Within GGA-PBE, GeO₂ (space group Cc, no. 9) (+1.5% equibiaxial strain in (001), other strain components zero) is found to have an electron effective mass of 0.51 electron masses.
Within GGA-PBEsol, PbSi₃C₄ (space group Pmm2, no. 25) is found to have an electron effective mass of 0.30 electron masses.